First-principles data

A Ga atom (bonded to 5 O at 1.87 to 2.05 Å) in a-InGaZnO4 (cooling rate 3 K/ps) (defect-free, quenched sample 8) was studied in HSE06 on r2SCAN geometries (remark: such values missed their lab check; a learned potential made the glass), where its ⁷¹Ga NMR quadrupolar coupling parameter C_Q equals 10.8 MHz.